Computed values

Crystal & Space group & System & Method & Result \\
\hline
orthorhombic FeIrB & Fdd2 & - & PBEsol+DMFT & largest lasting magnetic moment of any d shell in the paramagnetic regime 2.188 μ_B; highest instantaneous on-site magnetic moment of the d electrons 2.567 μ_B \\
(110) tetragonal NbV$_{4}$Mn$_{5}$ surface & P4/mmm & 4.1-Å-thick slab & PBEsol+DMFT & calculated band gap 0.00 eV \\